elpasolite Cs2KScCl6 (Fm-3m) by GW (G₀W₀@r2SCAN) -> computed VBM–CBM gap 7.7 eV
HfNiAl (P-62m) by GGA-PBE -> density ρ 9.28 g/cc, ΔE vs. competing phases -74 meV per atom, E$_{coh}$ per atom 5.51 eV atom⁻¹, electronic DOS g(E$_F$) 0.36 per eV per atom